DFT results

| crystal | space group | system | functional | remark | E_surf [J/m²] |
|---|---|---|---|---|---|
| Bi2SnZn (110) surface | I-42d, No. 122 | 6.9 Å thick film | DFT (LDA) | doubtful: it includes the strain energy of another functional's geometry | 0.5 |